Task: estimate the MACE-MPA-0 (machine-learned potential) result for a neutral S antisite on the Se site (SSe) in ordered CdS0.5Se0.5 in P4/mmm, no. 123 (32-atom cell, chemical potentials of the pure elements).
Answer: formation energy -0.07 eV

Q: What does HSE03 give for the (11-20) facet of HgZnSeTe in P3m1, no. 156 (slab thickness = 6.5 Å)?
A: The electron affinity is 3.97 eV.

Task: estimate the LDA result for the (11-20) facet of CdHgSSe in R3m, no. 160 (slab thickness = 6.3 Å).
Answer: calculated smallest direct gap 1.003 eV

Task: estimate the LDA (VWN) result for the (001) facet of B1 InN (slab thickness = 11.6 Å).
Answer: calculated band gap 0.00 eV
Measurements on bulk InN (phase not stated) find a band gap of 0.7 eV (typical value).